Calculations on intermetallic LiSn3 in Pm-3m with r2SCAN yield a logarithmic mean energy of the phonons that couple in r2SCAN of 7.2 meV, a London penetration depth without defects in r2SCAN of 35 nm, a coherence length without defects in r2SCAN of 65 nm, a spread of the superconducting gap over the Fermi surface in r2SCAN of 29 % and a product of λ and the phonons' mean square energy in r2SCAN of 124 meV².